According to HSE06 on r²SCAN geometries, a Ga atom (bonded to 4 O at 1.80 to 1.89 Å) (the lower in coupling of 2 such) in InGaZnO₄ (amorphous, low density, 4.75 g/cm³) (defect-free quenched configuration #8) (remark: such values missed their lab check; a learned potential made the glass) has a ⁷¹Ga C_Q of 20.1 MHz.